Calculated properties

amorphous SiN:H (35 at.% Si, 40 at.% N and 25 at.% H, 2.062 g/cm3) was studied in r²SCAN+rVV10 (remark: a learned potential made the glass; this method failed its lab check; its conductivities tend to be low), where its κ_AF at 300 K equals 0.715 W/m-K and its coefficient of thermal diffusivity at 300 K equals 0.435 mm²/s.